At the DFT-r2SCAN level, As4 Hf1 Nb1 Ti4 Zr2 [Amm2, no. 38] shows a bulk modulus of 152 GPa.
At the SevenNet-l3i5 (machine-learned potential) level, Ga4 Hg1 Sb4 Te1 [R3m, no. 160] shows a bulk modulus of 26 GPa.
At the DFT-PBEsol level, Al1 Ga2 Li3 S6 [Cm, no. 8] shows a bulk modulus of 63 GPa.
At the SevenNet-0 (machine-learned potential) level, Cu2BiO4 [I41/a] shows a bulk modulus of 132 GPa.
At the EAM (force field) level, Co2 Cu1 Ni2 [P-3m1, no. 164] shows a bulk modulus of 162 GPa.
At the PET-MAD-S 1.6 (machine-learned potential) level, HfZr6In [P-6m2] shows a bulk modulus of 86 GPa.
According to PET-OMat-S (machine-learned potential), K2 Pd1 Te2 [Immm, no. 71] has a bulk modulus of 23 GPa.
At the PET-OMat-S (machine-learned potential) level, Ti3Ir2Pd [P4/mmm] shows a bulk modulus of 189 GPa.
According to PET-OMat-S (machine-learned potential), As2 Ni3 Sb2 [P21/c, no. 14] has a bulk modulus of 101 GPa.
At the PET-OMat-S (machine-learned potential) level, Al1 Ga2 In2 N5 [C2, no. 5] shows a bulk modulus of 149 GPa.
At the SOGGA level, La2 Po1 S2 [P-3m1, no. 164] shows a bulk modulus of 58 GPa.
At the DFT-PBEsol level, La1 Pd4 Sn2 [P42/mnm, no. 136] shows a bulk modulus of 126 GPa.
At the EAM (force field) level, Al3 Fe4 Ni1 [Cmmm, no. 65] shows a bulk modulus of 104 GPa.
At the DFT-r2SCAN level, W2 Zr1 [P63/mmc, no. 194] shows a bulk modulus of 221 GPa.
According to MACE-MPA-0 (machine-learned potential), Ge2 S3 Te1 [C2, no. 5] has a bulk modulus of 21 GPa.
According to DFT-r2SCAN, CsYLuBr7 [Amm2] has a bulk modulus of 30 GPa.
At the MACE-MPA-0 (machine-learned potential) level, ZrRu2SiGe [I4mm] shows a bulk modulus of 155 GPa.
At the PET-OMat-S (machine-learned potential) level, Cu12 W2 Zn1 [C2/m, no. 12] shows a bulk modulus of 151 GPa.
According to PET-OMAD-S+D3(BJ) (machine-learned potential), In4TeSe2S [Pm] has a bulk modulus of 32 GPa.
At the DFT-PBEsol level, Au2 Sc1 Sr1 Zn2 [C2/m, no. 12] shows a bulk modulus of 69 GPa.
According to PET-OMat-S+D3(BJ) (machine-learned potential), As4 S3 Te3 [Cm, no. 8] has a bulk modulus of 35 GPa.
According to DFT-HSE06, LaYCu4Si4 [Cmmm] has a bulk modulus of 113 GPa.
According to DFT-PBEsol, MgY6Ru5 [Immm] has a bulk modulus of 107 GPa.
According to Stillinger-Weber (force field), Cd2 Hg2 S1 Se3 [Amm2, no. 38] has a bulk modulus of 55 GPa.